{"compound": "O-deficient, Sr-doped monoclinic Hf₀.₅Zr₀.₅O₂ (P21/c), 6.25% of cation sites holding Sr and 3.12% of O sites empty for charge neutrality", "system": "no applied stress, one SQS realization with cell contents Hf₁₅Zr₁₅Sr₂O₆₂", "method": "r2SCAN meta-GGA", "remark": "not checked against measurements", "average high-frequency dielectric constant ε_∞": 4.59}
{"compound": "loss of one N atom from adsorbed CCN to the Al/Co-terminated CoAl(110) surface, leaving C2* and N*", "method": "harmonic transition-state theory on rev-vdW-DF2", "remark": "this method missed its lab check on barriers", "log10 of the forward rate constant in s⁻¹ at 200 °C": -2.8, "log10 of the forward rate constant in s⁻¹ at 300 °C": -0.3, "log10 of the forward rate constant in s⁻¹ at 400 °C": 1.5}
{"compound": "aqueous-phase scission of the silicon–oxygen bond in Si(OSiH₃)(OH)₂-OSiH₃ (a molecular model for SiO₂) by HF", "system": "1 further explicit water, etchant at 1 mol/L, associative path", "method": "LC-ωPBE-D3(BJ)/SMD//B3LYP-D4", "remark": "this method missed its lab check; the change with temperature is unreliable", "log10 of the per-bond transition state theory rate in s⁻¹ at 80 °C in 1 M etchant": -1.0}
{"compound": "gas-phase abstraction Al(CH3CH(CH3)O)(CH3)2 + OH → Al(CH3CH(CH2)O)(CH3)2 + H2O", "method": "ωB97X-D3(BJ)", "length of the reacting C–H bond in the first reactant [Å]": 1.10, "MBO(C–H) for the reacting bond in the first reactant": 0.97, "Hirshfeld partial charge on the Al atom of the first reactant [e]": 0.61, "Hirshfeld atomic charge of the carbon at the reaction centre in the first reactant [e]": -0.12}